Crystal & Symmetry & Case & Functional & Remark & Result \\
\hline
Sm-Mg-In compound SmMgIn & #189 & - & r²SCAN & without LO-TO splitting & maximum zone-center phonon frequency (no LO-TO splitting) 262 cm^-1 \\
LaCuSe$_{2}$ (lanthanum copper selenide) & #14 & at 300 kelvin & r²SCAN & - & cubic force at classical thermal amplitudes (% of harmonic) 21; four-phonon scattering as a percentage of all scattering of heat-carrying phonons 17; off-diagonal contribution to lattice thermal conductivity in percent 17 \\